Bi2S3, sheet, constrained to the Bi2Se3 lattice by HSE06@PBE => CBM depth below vacuum 4.5 eV
BaMnSb2 in I4/mmm, (001)-plane biaxial strain: +1% by GGA-PBEsol => strain perpendicular to the (001) plane -0.968 %
Zn2GeTe3 in P3m1 by rSCAN (remark: doubtful: it includes the strain energy of another functional's geometry) => heat of formation -0.3 eV atom⁻¹
Ti3ReS8 in P-6m2, at 0.5 GPa by PBE+D3(BJ) => net magnetic moment μ 0.0 μB/atom
TaReS2Se2 in P3m1 by DFT-LDA => near-Fermi-level density of states (DOS, window half-width ≈ 0.2 eV) 0.787 states/eV per atom, max. atomic spin moment m_s 0.001 Bohr magnetons
NiAs-type PtSb by GGA-PBE => basal-plane ρλ 10.12 10⁻¹⁶ Ω m², ρ_0 × λ (∥ c) 11.01 10⁻¹⁶ Ω m²
FeCo2Si6 in P-3m1, uniaxial strain ε = +2% along [0001] by PET-OMat-S (machine-learned potential) => volume 13 Å³/atom
Ga3Al2Sb5 in R3m by GGA-PBEsol => calculated smallest valence-to-conduction band gap at the same k-point 0.329 eV [expt.: Al0.4Ga0.6Sb (alloy, F-43m): band gap 1.16 eV (300 K, cast ingot, p-type 8.6e17 to 2.8e18 cm-3, optical)]
GeSi2N4 in P21/m, (001) in-plane biaxial strain of -3%, no out-of-plane cell relaxation by GGA-PBE => calculated band gap 4.0 eV
MgHfSi2O7 in C2, uniaxial strain ε = +1.5% along [010] by MACE-MPA-0 (machine-learned potential) => E_strained − E_unstrained 1.332 meV per atom, applied uniaxial stress (σ > 0 for tension) 2.419 GPa
monoclinic MnSb2S4 in C2/m, (001) in-plane biaxial strain of +1.5%, no out-of-plane cell relaxation by r²SCAN => calculated band gap 1.1 eV [expt.: unstrained MnSb2S4 (phase not stated): band gap 1.0 eV (600 to 750 K, thermal gap, electrical conductivity)]
Ta3WC4 in R-3m, uniaxial strain ε = -1% along [0001] by PET-MAD-S 1.6 (machine-learned potential) => volume 11 Å³/atom
ScNbO4 in Cmmm by r²SCAN => CBM effective mass 0.87 m₀
Rb4K2Fe2O5 in C2/m by PBE+U => calculated lowest unoccupied minus highest occupied band energy on the Brillouin-zone sampling grid (can exceed the band gap, 0 if smaller than 0.1 eV) 1.77 eV
AlB2N3 in C2/m, at 1 GPa by r2SCAN+rVV10 => lattice constant a 13.29 Å, length of lattice vector b 2.648 Å, lattice constant c 8.223 Å, ρ_calc 2.498 g/cc, average nearest-neighbor distance 1.492 Å, shortest bond length from N to its first coordination sphere 1.417 Å
KAs in P212121, at 3 GPa by HSE06@PBE => calculated smallest valence-to-conduction band gap at the same k-point 1.494 eV